Simulation summary

Crystal; Space group; Theory; Computed direct gap Eg,dir [eV]
Ba2SnO4; Fddd; DFT (PBEsol); 2.618